At the DFT (r2SCAN) level, CrPd12Au3 (P4/mmm) shows a number of 3d electrons per chromium atom in filled states of 4.8, an occupied Cr 3d band center relative to the Fermi level of -1.82 eV, a number of 4d electrons per palladium atom in filled states of 9.3, an occupied Pd 4d band center relative to the Fermi level of -2.39 eV, a number of 5d electrons per gold atom in filled states of 9.7 and an occupied Au 5d band center relative to the Fermi level of -3.96 eV.